DFT results

compound	space group	theory	result
Pu3Li4SbS8	R-3m, #166	r2SCAN meta-GGA	sizes of spin moments (with spin-orbit coupling, Pu) 4.54 μB; net spin moment (with spin-orbit coupling) 14.55 μB per formula unit
NiGaAtO6	P-31c	r2SCAN+U	sizes of spin moments (with spin-orbit coupling, Ni) 1.73 μB